First-principles data

We ran HISS on a barium atom occupying a lanthanum lattice site (BaLa) in MgLaCu2Al (I-4m2, #119) (1/5 substitution) and found that its average DOS within approximately ±0.4 eV of the Fermi level is 0.585 states/eV per atom.
We ran HSEsol on a lead atom occupying a tin lattice site (PbSn) in ZnSnBi2 (I-42d, #122) (1/8 substitution) and found that its average DOS within approximately ±0.4 eV of the Fermi level is 0.090 states/eV per atom.
When Fe3Co3Pt2 (Fmmm, #69) is calculated with DFT (PBEsol), the average DOS within approximately ±0.4 eV of the Fermi level is 1.080 states/eV per atom, the spin polarization near the Fermi level is -31.42 %, the arithmetic mean of the Voigt and Reuss shear moduli is 102.6 GPa, the Hill-averaged Young's modulus is 264.1 GPa, the highest spin moment of any atom is 2.711 μ_B and the νH is 0.287.
When FeZn2Al6 (P-62m, #189) is calculated with MS2, the average DOS within approximately ±0.4 eV of the Fermi level is 0.389 states/eV per atom.
When RuIr3 (C2/m) is calculated with DFT (PBEsol), the average DOS within approximately ±0.4 eV of the Fermi level is 0.898 states/eV per atom.
We ran GFN1-xTB (tight binding) on a boron atom occupying a sulfur lattice site (BS) in NbS (niobium(II) sulfide) (P3m1, #156) (1/18 substitution) (remark: doubtful: it relaxed to a cell whose proportions differ from the given one's by over 8%) and found that its average DOS within approximately ±0.4 eV of the Fermi level is 1.493 states/eV per atom.
When Ti6CN3 (P21/m) is calculated with hybrid DFT (HSE06), the average DOS within approximately ±0.4 eV of the Fermi level is 0.303 states/eV per atom.
When a neutral lanthanum vacancy defect (VLa) in MgLa2Si2 (P4/mbm, #127) (30 atoms per supercell) is calculated with DFT (PBEsol), the average DOS within approximately ±0.4 eV of the Fermi level is 0.579 states/eV per atom.
We ran HSEsol on a silver atom occupying a zinc lattice site (AgZn) in LaZnIn (P63mc, #186) (1/8 substitution) and found that its average DOS within approximately ±0.4 eV of the Fermi level is 0.432 states/eV per atom.
We ran DFT (r2SCAN) on Ni substituting for Rh (14-fold site) in Y2Rh5As2 (P4/mmm) (1 in 20) and found that its average DOS within approximately ±0.4 eV of the Fermi level is 0.494 states/eV per atom.
We ran r²SCAN+SOC on Pd5Sn (R32, #155) and found that its average DOS within approximately ±0.4 eV of the Fermi level is 0.679 states/eV per atom.
When a neutral cobalt vacancy defect (VCo) (site 1 of 3) in YCo3 (C2/m, #12) (36 atoms per supercell) is calculated with DFT (r2SCAN), the average DOS within approximately ±0.4 eV of the Fermi level is 0.845 states/eV per atom, the spin polarization near the Fermi level is -51.90 %, the total magnetization of the cell is 35.54 μ_B and the highest spin moment of any atom is 1.865 μ_B.
We ran TM on TaNb2CrN2 (P4/nmm, #129) and found that its average DOS within approximately ±0.4 eV of the Fermi level is 0.521 states/eV per atom.
We ran hybrid DFT (HSE06) on an antimony atom occupying a germanium lattice site (SbGe) (site 2 of 5) in Ge5Si2C9 (P1, #1) (1/15 substitution) and found that its average DOS within approximately ±0.4 eV of the Fermi level is 0.130 states/eV per atom.
We ran hybrid DFT (HSE06) on Pt5Sn2 (P4/mmm, #123) and found that its average DOS within approximately ±0.4 eV of the Fermi level is 0.177 states/eV per atom.
We ran r²SCAN+rVV10 on AgRh3Ni3Pt2 (Cm, #8) and found that its average DOS within approximately ±0.4 eV of the Fermi level is 0.999 states/eV per atom, its spin polarization near the Fermi level is -42.23 % and its highest spin moment of any atom is 1.098 μ_B.
We ran DFT (LDA) on TaNb2SiC4 (P3m1, #156) and found that its average DOS within approximately ±0.4 eV of the Fermi level is 0.422 states/eV per atom.
When a magnesium atom occupying a titanium lattice site (MgTi) in Ti2InN (P63/mmc, #194) (1/16 substitution) is calculated with DFT (LDA), the average DOS within approximately ±0.4 eV of the Fermi level is 0.520 states/eV per atom.
When an yttrium atom occupying a ruthenium lattice site (YRu) in orthorhombic ruthenium diboride (1/8 substitution) is calculated with r²SCAN+SOC, the average DOS within approximately ±0.4 eV of the Fermi level is 0.286 states/eV per atom.
When a neutral Ca-on-Zn antisite in CaZnGa3 (I-4m2) (25-atom cell) is calculated with WC, the average DOS within approximately ±0.4 eV of the Fermi level is 0.252 states/eV per atom.
We ran DFT (PBEsol) on CuMn2S4 (Fd-3m, #227) and found that its average DOS within approximately ±0.4 eV of the Fermi level is 0.468 states/eV per atom, its spin polarization near the Fermi level is -56.69 %, its arithmetic mean of the Voigt and Reuss shear moduli is 46.11 GPa, its Hill-averaged Young's modulus is 122.0 GPa, its elastic constant C11 is 174.7 GPa and its elastic constant C12 is 84.22 GPa.
When an indium atom occupying a tantalum lattice site (InTa) in Ta2Co (I4/mcm, #140) (1/16 substitution) is calculated with DFT (PBEsol), the average DOS within approximately ±0.4 eV of the Fermi level is 0.939 states/eV per atom.
We ran vdW-DF3-opt2 on ordered Zr0.5Ti0.5Ge0.5Si1.5 (C2221, #20) and found that its average DOS within approximately ±0.4 eV of the Fermi level is 0.391 states/eV per atom.
We ran TM on a tin atom occupying a bismuth lattice site (SnBi) (site 2 of 2) in CuBi4Te7 (P-3m1, #164) (1/12 substitution) and found that its average DOS within approximately ±0.4 eV of the Fermi level is 0.483 states/eV per atom.
We ran r²SCAN+SOC on a copper atom occupying a palladium lattice site (CuPd) in Pd2AuAl (P4/mmm, #123) (1/16 substitution) and found that its average DOS within approximately ±0.4 eV of the Fermi level is 0.312 states/eV per atom.
We ran DFT (r2SCAN) on TiNbMoCo (F-43m, #216) and found that its average DOS within approximately ±0.4 eV of the Fermi level is 0.639 states/eV per atom.
When Pd5Cu2Sb (Fmmm, #69) is calculated with hybrid DFT (HSE06), the average DOS within approximately ±0.4 eV of the Fermi level is 0.302 states/eV per atom.
When Ba3AlO5 (I4/mcm, #140) is calculated with HISS, the average DOS within approximately ±0.4 eV of the Fermi level is 0.552 states/eV per atom.
We ran AM05 on Nb5Si2P (Fmmm, #69) and found that its average DOS within approximately ±0.4 eV of the Fermi level is 0.525 states/eV per atom.
We ran DFT (PBEsol) on Sn substituting for In in BaCu2In (R-3m) (1 in 8) and found that its average DOS within approximately ±0.4 eV of the Fermi level is 0.526 states/eV per atom.
When a neutral copper vacancy defect (VCu) in SrCuTiH6 (F-43m, #216) (36 atoms per supercell) is calculated with BLYP, the average DOS within approximately ±0.4 eV of the Fermi level is 0.551 states/eV per atom, the spin polarization near the Fermi level is 62.27 %, the total magnetization of the cell is 3.106 μ_B and the highest spin moment of any atom is 0.629 μ_B.
When a gallium atom occupying a germanium lattice site (GaGe) in CuGeAsS (R3m, #160) (1/13 substitution) is calculated with hybrid DFT (HSE06), the average DOS within approximately ±0.4 eV of the Fermi level is 0.122 states/eV per atom.